With DFT (r2SCAN), we obtain for the Σ37 (743)[-111] symmetric tilt grain boundary in CsCl-type IrAl (remark: may depend on the cell's size) a min. Al-Al interatomic distance, d_min of 2.61 angstrom, a nearest-neighbor Al-Ir distance (shortest) of 2.43 angstrom and a min. Ir-Ir interatomic distance, d_min of 2.67 angstrom.
With DFT (r2SCAN), we obtain for the Σ21 (541)[-111] symmetric tilt grain boundary in CsCl-type NiAl a min. Al-Al interatomic distance, d_min of 2.62 angstrom, a nearest-neighbor Al-Ni distance (shortest) of 2.30 angstrom and a min. Ni-Ni interatomic distance, d_min of 2.51 angstrom.
With DFT (r2SCAN), we obtain for the Σ13 (431)[-111] symmetric tilt grain boundary in L12 Al3Sc a min. Al-Al interatomic distance, d_min of 2.46 angstrom, a nearest-neighbor Al-Sc distance (shortest) of 2.74 angstrom and a min. Sc-Sc interatomic distance, d_min of 3.07 angstrom.
With rev-vdW-DF2, we obtain for Hf₂Al [I4/mcm] a d_min(Al-Al) of 2.603 angstrom, a shortest Al-Hf interatomic distance of 2.897 angstrom and a d_min(Hf-Hf) of 2.908 angstrom.
Calculations on AlB₂ [P6/mmm] with rev-vdW-DF2 yield a d_min(Al-Al) of 3.004 angstrom, a shortest Al-B interatomic distance of 2.389 angstrom and a d_min(B-B) of 1.735 angstrom.
With DFT (r2SCAN), we obtain for the Σ33 (441)[1-10] symmetric tilt grain boundary in fcc Al a min. Al-Al interatomic distance, d_min of 2.58 angstrom.
Calculations on the (321) twin boundary in θ-CuAl2 with DFT (r2SCAN) (remark: may include another fault beside the boundary) yield a min. Al-Al interatomic distance, d_min of 2.65 angstrom, a nearest-neighbor Al-Cu distance (shortest) of 2.43 angstrom and a min. Cu-Cu interatomic distance, d_min of 2.39 angstrom.